First-principles data

Rb2YScS4 (R-3m), (01-15) surface | r2SCAN | surface energy σ 0.44 J/m2